TiSiO<sub>4</sub> (titanium orthosilicate) in Cmmm, #65, +1.5% biaxial strain in the (001) plane / LDA / E(ε) − E(0): 5.531 meV/atom / average in-plane normal stress (+ tensile, − compressive): 6.871 GPa
CuPt-ordered In<sub>0.5</sub>Al<sub>0.5</sub>P in R3m, #160, +0.75% uniaxial strain along [11-20] / PET-OMat-S+D3(BJ) (machine-learned potential) / E(ε) − E(0): 0.371 meV/atom / uniaxial stress (+ tensile, − compressive): 0.698 GPa
WMoS3Se, sheet, +0.8% uniaxial strain in its plane, at right angles to a shortest lattice vector / PET-OMAD-S (machine-learned potential) / E(ε) − E(0): 0.685 meV/atom / uniaxial stress (tension positive): 0.940 N/m
ordered Zr<sub>0.5</sub>Ti<sub>0.5</sub>O<sub>2</sub> in I-4m2, #119, +1.6% biaxial strain in the (001) plane, other dimensions held / PET-OMAD-S (machine-learned potential) / E(ε) − E(0): 8.747 meV/atom / average in-plane normal stress (+ tensile, − compressive): 6.596 GPa
TiVC2 in R-3m, -2% biaxial strain in the (11-20) plane / PET-OMAD-S (machine-learned potential) / E(ε) − E(0): 12.76 meV/atom / average in-plane normal stress (+ tensile, − compressive): -11.62 GPa
SiO<sub>2</sub> (silicon(IV) oxide) in I-4m2, #119, -1.5% biaxial strain in the (100) plane / non-SCC DFTB (tight binding) / E(ε) − E(0): 3.291 meV/atom / average in-plane normal stress (+ tensile, − compressive): -1.756 GPa
Hf<sub>2</sub>P<sub>3</sub>I<sub>3</sub> in Pm, #6, +2% biaxial strain in the (001) plane, other dimensions held / rev-vdW-DF2 / E(ε) − E(0): 4.843 meV/atom / average in-plane normal stress (+ tensile, − compressive): 1.190 GPa
TiWZn<sub>6</sub> in P4/mmm, #123, +1% biaxial strain in the (001) plane / PET-OMat-S (machine-learned potential) / E(ε) − E(0): 1.627 meV/atom / average in-plane normal stress (+ tensile, − compressive): 1.761 GPa
Al<sub>12</sub>As<sub>9</sub>SbP<sub>2</sub> in Pm, #6, +2.4% biaxial strain in the (010) plane / CHGNet 0.3.0 (machine-learned potential) / E(ε) − E(0): 4.525 meV/atom / average in-plane normal stress (+ tensile, − compressive): 1.453 GPa
ordered Cd<sub>0.25</sub>Hg<sub>0.25</sub>Zn<sub>0.5</sub>S in P3m1, #156, +2% biaxial strain in the (0001) plane, other dimensions held / Stillinger-Weber (force field) / E(ε) − E(0): 10.48 meV/atom / average in-plane normal stress (+ tensile, − compressive): 3.642 GPa
TiSiN<sub>2</sub>O in Cc, #9, -1.2% biaxial strain in the (010) plane / MACE-MPA-0 (machine-learned potential) / E(ε) − E(0): 1.897 meV/atom / average in-plane normal stress (+ tensile, − compressive): -1.683 GPa
Ge<sub>2</sub>SiN<sub>4</sub> in I-42d, #122, -2.4% biaxial strain in the (001) plane / PBEsol / E(ε) − E(0): 10.82 meV/atom / average in-plane normal stress (+ tensile, − compressive): -6.185 GPa
Sc<sub>2</sub>O<sub>3</sub> (scandium sesquioxide) in R-3c, #167, -2% uniaxial strain along [0001] / PBEsol / E(ε) − E(0): 2.925 meV/atom / uniaxial stress (+ tensile, − compressive): -3.818 GPa
ordered Ba<sub>0.5</sub>Sr<sub>0.5</sub>Ti<sub>0.5</sub>Zr<sub>0.5</sub>O<sub>3</sub> in F-43m, #216, -1.6% biaxial strain in the (001) plane / CHGNet 0.3.0 (machine-learned potential) / E(ε) − E(0): 6.582 meV/atom / average in-plane normal stress (+ tensile, − compressive): -4.998 GPa
CuAu-ordered Ga<sub>0.5</sub>Al<sub>0.5</sub>N, +2% biaxial strain in the (001) plane / vdW-DF / E(ε) − E(0): 6.997 meV/atom / average in-plane normal stress (+ tensile, − compressive): 4.668 GPa
Al<sub>3</sub>NPAs in P3m1, #156, +2.4% uniaxial strain along [0001], other dimensions held / PET-OMat-S+D3(BJ) (machine-learned potential) / E(ε) − E(0): 6.606 meV/atom / uniaxial stress (+ tensile, − compressive): 4.925 GPa
ordered Mg<sub>0.5</sub>Zn<sub>0.5</sub>O in P3m1, #156, +3.6% biaxial strain in the (0001) plane, other dimensions held / rigid-ion Morse (force field) / E(ε) − E(0): 27.42 meV/atom / average in-plane normal stress (+ tensile, − compressive): 9.443 GPa
ordered Cs<sub>0.75</sub>Rb<sub>0.25</sub>Cl in Cmmm, #65, +2% biaxial strain in the (001) plane / PET-OMat-S (machine-learned potential) / E(ε) − E(0): 3.256 meV/atom / average in-plane normal stress (+ tensile, − compressive): 0.700 GPa
ordered K<sub>2</sub>LiAs<sub>0.5</sub>P<sub>0.5</sub> in Amm2, #38, -1.5% biaxial strain in the (001) plane / PET-OMAD-S+D3(BJ) (machine-learned potential) / E(ε) − E(0): 1.610 meV/atom / average in-plane normal stress (+ tensile, − compressive): -0.681 GPa
CuPt-ordered GaP<sub>0.5</sub>As<sub>0.5</sub>, +2% uniaxial strain along [11-20], other dimensions held / PBE / E(ε) − E(0): 3.394 meV/atom / uniaxial stress (+ tensile, − compressive): 2.567 GPa
Cr<sub>2</sub>VAs<sub>2</sub>I<sub>2</sub> in C2/m, #12, +0.8% uniaxial strain along [001] / MACE-MPA-0 (machine-learned potential) / E(ε) − E(0): 0.154 meV/atom / uniaxial stress (+ tensile, − compressive): 0.253 GPa
ErS in F-43m, -0.75% biaxial strain in the (001) plane / PET-OMat-S (machine-learned potential) / E(ε) − E(0): 0.652 meV/atom / average in-plane normal stress (+ tensile, − compressive): -0.549 GPa
tetragonal perovskite lead(II) titanate, -1.2% biaxial strain in the (110) plane / vdW-DF-cx (remark: doubtful: it includes the strain energy of another functional's geometry) / E(ε) − E(0): -4.882 meV/atom
ordered Sc<sub>0.5</sub>Ga<sub>0.5</sub>N in P3m1, #156, +2% biaxial strain in the (11-20) plane / PET-OMAD-S (machine-learned potential) / E(ε) − E(0): 7.927 meV/atom / average in-plane normal stress (+ tensile, − compressive): 4.977 GPa
Chevrel-phase Mo<sub>6</sub>AgS<sub>8</sub>, +1.5% uniaxial strain along [1-100] / PBE / E(ε) − E(0): 0.850 meV/atom / uniaxial stress (+ tensile, − compressive): 0.962 GPa
NbWS3Te in P3m1, -1% biaxial strain in the (0001) plane / PBE+D3(BJ) (remark: doubtful) / E(ε) − E(0): 0.963 meV/atom
MoRu<sub>3</sub> in P3m1, #156, +3% uniaxial strain along [0001], other dimensions held / PET-OMAD-S (machine-learned potential) / E(ε) − E(0): 18.95 meV/atom / uniaxial stress (+ tensile, − compressive): 14.27 GPa
W4S7Se in P3m1, +0.8% biaxial strain in the (0001) plane / GFN1-xTB (tight binding) / E(ε) − E(0): 1.593 meV/atom / average in-plane normal stress (+ tensile, − compressive): 1.817 GPa
AgBi2S3Br in P21/m, +1.2% uniaxial strain along [100] / SevenNet-0 (machine-learned potential) / E(ε) − E(0): 0.115 meV/atom / uniaxial stress (+ tensile, − compressive): 0.117 GPa
MgRuSn4 in I4/mcm, -2.4% biaxial strain in the (001) plane / PET-OMat-S (machine-learned potential) / E(ε) − E(0): 12.09 meV/atom / average in-plane normal stress (+ tensile, − compressive): -3.650 GPa
ordered Ba<sub>0.5</sub>Sr<sub>0.5</sub>TiO<sub>3</sub> in P4mm, #99, -1.2% uniaxial strain along [100] / PET-OMAD-S (machine-learned potential) / E(ε) − E(0): 1.379 meV/atom / uniaxial stress (+ tensile, − compressive): -2.970 GPa
Cd<sub>4</sub>Hg<sub>2</sub>SeS<sub>5</sub> in P3m1, #156, +3% biaxial strain in the (11-20) plane / Stillinger-Weber (force field) / E(ε) − E(0): 16.84 meV/atom / average in-plane normal stress (+ tensile, − compressive): 3.449 GPa